First-principles data

According to r2SCAN+rVV10, MgMoTeO6 in P21212 has a u_rms(Mg) along a at 298 K of 0.081 Å, an rms displacement u_rms of Mg along [010] at T = 298 K of 0.086 Å, a root mean square atomic displacement (Mg, ∥ c, 298 K) of 0.088 Å, a u_rms(Mo) along a at 298 K of 0.072 Å, an rms displacement u_rms of Mo along [010] at T = 298 K of 0.086 Å and a root mean square atomic displacement (Mo, ∥ c, 298 K) of 0.086 Å.
According to HSE06 + spin-orbit coupling, holes in Sr2CuZn2P3 in P63/mmc has a peak relaxation-time-normalized power factor at 300 K of 8.1 ×10¹⁰ W/(m K² s), a peak relaxation-time-normalized power factor at 600 K of 19 ×10¹⁰ W/(m K² s) and a peak relaxation-time-normalized power factor at 900 K of 28 ×10¹⁰ W/(m K² s).
According to r2SCAN + spin-orbit coupling, holes in NbNiTe5 in Cmcm (remark: The undoped crystal's own electrons and holes change the coefficient by 10 μV/K or more up to 10²¹ per cm³ at 300 K, up to 10²¹ at 600 K and up to 10²¹ at 900 K, and the second set's often at heavier doping and lower temperature too. Those values, of which some even have their sign reversed, hang on the overlap, and on giving electrons and holes the same relaxation time. r2SCAN can close a real gap. HSE06 gives these bands no gap) has a Seebeck coefficient α for a doping density of 1e+18/cm³ at 900 K of -3 uV/K, a Seebeck coefficient α for a doping density of 1e+19/cm³ at 900 K of -3 uV/K, a Seebeck coefficient α for a doping density of 1e+20/cm³ at 900 K of -3 uV/K and a Seebeck coefficient α for a doping density of 1e+21/cm³ at 900 K of -1 uV/K.
According to r2SCAN+rVV10 with HSE06 band edges, Gd on Ca's site in SrCa2BiN in P4/mmm (remark: further charges may be stable; 4f levels left out) has a transition level ε(0/+) measured from the VBM of 0.82 eV and a transition level ε(0/+) measured down from the CBM of 0.01 eV.
At the HSE06 level, V(Ga) in Ti2Ni2GaSb in I-42d shows a transition level ε(2+/3+) measured from the VBM of 0.15 eV, a transition level ε(2+/3+) measured down from the CBM of 0.56 eV, a transition level ε(+/2+) measured from the VBM of 0.27 eV, a transition level ε(+/2+) measured down from the CBM of 0.44 eV, a transition level ε(0/+) measured from the VBM of 0.35 eV and a transition level ε(0/+) measured down from the CBM of 0.37 eV.
At the HSE06 level, MnRhTeO6 in P-31c shows a magnitude of the largest Mn magnetic moment within atomic spheres of 4.33 μB and a magnitude of the largest Rh magnetic moment within atomic spheres of 0.44 μB.
At the r²SCAN level, U2Pt2Sn in P42/mnm shows a principal component of the electric field gradient at the platinum site of 28.9 ×10²¹ V/m² and an electric field gradient asymmetry η at the platinum nucleus of 0.00.
According to r2SCAN+rVV10, the 197Au Mössbauer spectrum of RbAuI2Br6 in P-1 has a quadrupole splitting ΔE_Q of Au of -0.70 mm/s, a principal component of the electric field gradient at the gold site of -6.41 ×10²¹ V/m² and an electric field gradient asymmetry η at the gold nucleus of 0.45.
At the r²SCAN level, LaAuSi2 in Cmcm shows a magnitude of the Au quadrupole coupling constant of 40.0 MHz and a highest nuclear quadrupole resonance frequency of gold of 20.9 MHz.
According to r2SCAN+rVV10, BaPtAuBiSb in P21/m has a principal component of the electric field gradient at the platinum site of -10.2 ×10²¹ V/m² and an electric field gradient asymmetry η at the platinum nucleus of 0.01.
At the HSE06 level, Nb2Br8Cl in P-1 shows a calculated E_g of 0.67 eV.
According to r²SCAN, Hf2PtGe2 in C2/m has a principal component of the electric field gradient at the platinum site of 11.8 ×10²¹ V/m² and an electric field gradient asymmetry η at the platinum nucleus of 0.23.